- MgPt2Ga (space group I4/mmm): HSE06 density of electronic states g(E) within roughly 0.2 eV on either side of the Fermi level 0.169 states/eV per atom, average Fermi velocity 13.26 10⁵ m/s
- RuV5 (space group Cmmm), +1.5% biaxial strain in the (100) plane, other dimensions held: r²SCAN density of electronic states g(E) within roughly 0.2 eV on either side of the Fermi level 1.029 states/eV per atom, E_strain 8.822 meV atom⁻¹, mean biaxial stress (tension positive) 6.753 GPa
- half-Heusler NiVSb, at 2.5 GPa: LDA density of electronic states g(E) within roughly 0.2 eV on either side of the Fermi level 1.050 states/eV per atom, average Fermi velocity 1.230 10⁵ m/s, spin polarisation in the vicinity of the Fermi level 77.90 %, max. atomic spin moment ms 1.576 μ_B
- SrBa3N4I2 (space group P1): LDA density of electronic states g(E) within roughly 0.2 eV on either side of the Fermi level 0.449 states/eV per atom
- WGeSi (space group I4mm): HSE06 density of electronic states g(E) within roughly 0.2 eV on either side of the Fermi level 0.060 states/eV per atom, Hill-averaged shear modulus GH 192.2 GPa, Hill-averaged Young's modulus 446.2 GPa, Poisson's ratio (Voigt–Reuss–Hill average) 0.161, polycrystalline longitudinal elastic wave velocity vl 6.534 km/s, polycrystalline transverse sound velocity 4.154 km/s
- NiTiTa2 (space group P4mm), on the lattice of Zr2TiNi: mBEEF density of electronic states g(E) within roughly 0.2 eV on either side of the Fermi level 0.796 states/eV per atom, average Fermi velocity 3.136 10⁵ m/s
- Rh2Pd (space group I4/mmm): TM density of electronic states g(E) within roughly 0.2 eV on either side of the Fermi level 1.768 states/eV per atom, average Fermi velocity 3.372 10⁵ m/s
- Ag2Ti (space group P4/nmm): PBEsol density of electronic states g(E) within roughly 0.2 eV on either side of the Fermi level 0.535 states/eV per atom